| Compound | Symmetry | System | Functional | Remark | Result |
|---|---|---|---|---|---|
| ZB gallium monoarsenide | - | pair made of an As-site vacancy and a C dopant on an As site, global-minimum configuration found for each charge state | DD-r2SCAN | the pair may not be bound | charge-state -2 relaxation volume, Fermi level pinned to the valence band edge -48.0 Å3; defect relaxation volume in charge state -2 at EF = E_CBM -84.5 Å3; biaxial strain coefficient of the defect formation energy ((001) plane, tensile positive), lowest value over all orientations, charge state -2, Fermi energy at the valence-band edge 156 meV/%; biaxial strain coefficient of the defect formation energy ((001) plane, tensile positive), highest value over all orientations, charge state -2, Fermi energy at the valence-band edge 441 meV/%; rate of change of the formation energy with uniaxial-stress tensile strain along [110], q = -2, Fermi energy at the valence band edge, lowest value over orientations 71 meV/%; max. dE_f/dε over orientations (uniaxial stress ∥ [110], tensile ε > 0, q = -2, EF = E_VBM) 225 meV/% |
| the gas-phase reaction Pt(dmae)2 → Pt(dmae) + dmae | - | dmae: 2-dimethylaminoethoxo | a collision-limit estimate on CCSD(T)//PBE0-D3(BJ) | not checked against measurements | log10(k∞,max/s⁻¹) at 200 °C -37.4; log10(k∞,max/s⁻¹) at 300 °C -26.9; log10(k∞,max/s⁻¹) at 400 °C -19.5 |
| bare Ru(0001) | - | C atom (in C2H5; bonded to 3 H and C) of reacted EtI (split into C2H5 (on Ru) and I (on Ru)), coverage 0.99 per nm² | PBEsol ΔSCF on r2SCAN+rVV10 geometries | not checked against measurements; other products may be lower | core-level C 1s binding-energy shift (relative to C bonded to 3 H and C in gaseous EtI, after adding the adsorbate-free surface's work function) -1.58 eV |
| the gas-phase ion-pair formation e⁻ + InHI2 → InI2⁺ + H⁻ + e⁻ | - | - | PBE0-D3(BJ)//ωB97X-D3(BJ) | not checked against measurements | thermochemical onset at 0 K 9.37 eV |
| wurtzite Al0.75Sc0.25N:Zr with 18.8% cation-site substitution and 6.25% of cation sites vacant for charge compensation | - | cell and ions relaxed to zero stress, one Al24Sc12Zr9N48 SQS cell, single ferroelectric domain | DFT (PBEsol) | the same calculation in r2SCAN+rVV10 missed its lab check | piezo coefficient d33 60.9 pm/V; piezo coefficient d31 -21.3 pm/V; piezo coefficient d15 -0.7 pm/V; effective d33,f of a film clamped by its substrate, along c 24.77 pm/V |
| H2O2/a-InGaZnO4, clean amorphous surface | - | coverage 0.86 per nm², reacted: split into O2H (on Zn) and H (on O), 1 O-H bond opened | r2SCAN+rVV10 | not checked against measurements; one small patch, and a learned potential made the glass; other products may be lower | reactive adsorption energy E_ads vs. gas-phase adsorbate (more negative = stronger binding) -1.77 eV |
| pair of neutral K and Ag atoms in vacuum | - | lowest-energy state found, with respect to the isolated atoms | scalar-relativistic PBE0 | not checked against measurements | potential energy of interaction with the atoms 0.6 Å apart 925.2 eV; potential energy of interaction with the atoms 0.7 Å apart 542.5 eV; potential energy of interaction with the atoms 0.8 Å apart 319.9 eV; potential energy of interaction with the atoms 0.9 Å apart 195.9 eV; potential energy of interaction with the atoms 1 Å apart 124.8 eV; potential energy of interaction with the atoms 1.1 Å apart 81.68 eV |
| reaction OH* → H* + O* on Sc/Si-terminated ScSi(010) (axes c < a < b) | - | - | harmonic transition-state theory on optB88-vdW//rev-vdW-DF2 | the same calculation in rev-vdW-DF2 missed its lab check on barriers; the program warned about an electronic state | log10 of the rate constant of the forward reaction in s⁻¹ at 200 °C 2.0; log10 of the rate constant of the forward reaction in s⁻¹ at 300 °C 3.9; log10 of the rate constant of the forward reaction in s⁻¹ at 400 °C 5.3; lg(k_rev/s⁻¹) at 300 °C, site-normalised, unit coverages 1.0 |
| gaseous NiOI | - | name: iodooxonickel | PBE0-D3(BJ)//ωB97X-D3(BJ) | not checked against measurements; probably a little low, as the bonds to iodine come out too short | vertical first electron affinity 3.26 eV; first VDE of the corresponding monoanion 3.32 eV |
| Si(111):H with one H per top Si | - | etch step (*Si)SiCl3 + HF(g) + H2O(g) → *SiH + H2O(g) + SiCl3F(g) (HF breaking the last Si-Si back bond, with H2O as the proton's relay), simulation cell with a 1.15 nm² cross-section parallel to the surface | r2SCAN+rVV10 | the saddle covers only a later part of the step | r(Si-F) at the TS, bond formed 1.62 Å; r(O-H) at the TS, bond formed 1.00 Å; r(Si-H) at the TS, bond formed 2.14 Å; r(F-H) at the TS, bond broken 2.56 Å; r(O-H) at the TS, bond broken 1.07 Å; Si-Si distance at the transition state, a bond that the reaction breaks 3.11 Å |
| RuAl (ruthenium monoaluminide) | #221 | step along [010] on the Al-ended (100) surface, vicinal (501), terrace width = 14.9 Å, step height = 1 layer, unreconstructed, minimum-energy edge termination (PBEsol, midpoint μ), CN_min = 6 (Al), Al excess vs bulk + terraces = 0.5 atoms/period, site: Al with CN = 6, r_cut = 3.09 Å | DFT (PBEsol) | - | outward displacement from the bulk position normal to the vicinal surface -0.17 Å; average bond length change relative to bulk -1.9 % |
| rutile titanium(IV) oxide | #136 | Au dopant on a Ti site | HSE06 hybrid DFT | a further charge may be stable | most positive stable charge state 1 e; lowest charge state that is stable -3 e |
| the reaction CO2* → CO* + O* on Ni(111) | - | - | r2SCAN+rVV10//rev-vdW-DF2 | the same calculation in rev-vdW-DF2 missed its lab check | activation energy from the adsorbed reactant 0.30 eV; apparent activation energy relative to the gas-phase reactant 0.08 eV |
| bare W(110) surface | - | reaction MoCl5 → MoCl4* + Cl* at a full inhibitor layer of benzotriazole (bound by benzotriazole → C6H5N3*; 2.0 per nm²), less one molecule per cell,, A = 1.48 nm², P = 10 Pa | transition-state theory on rev-vdW-DF2//r2SCAN+rVV10 | not checked against measurements; the product can fall back, so it assumes a further step that takes 1 s; with estimated vibrations | log10 of net reaction events per site per second at 250 °C, disregarding competing reactions -0.5; log10 of net reaction events per site per second at 400 °C, disregarding competing reactions -0.2; log10 of net reaction events per site per second at 550 °C, disregarding competing reactions 0.0 |
| clean Ge(001)-2×1 | - | band of the rock of SiH3 bonded to Si (2 modes per cell) at the reacting site after the step Si2H6(g) → Si2H5* + H* (at neighbouring atoms of two dimers in one row (bare Ge and bare Ge)), 2.6 nm² cell | r2SCAN+rVV10 | the product may have lower forms | intensity-weighted harmonic frequency ΣI_iω_i/ΣI_i 509 cm^-1; harmonic wavenumber after deuteration (H → D) 383 cm^-1 |
| wurtzite GaN | - | (0001) film at +2% biaxial strain | r2SCAN+rVV10 | - | mass per unit volume 5.968 g/cm^3; effective polar optical phonon frequency in the plane normal to c 527 cm^-1; effective IR-active phonon frequency for E ∥ c 518 cm^-1 |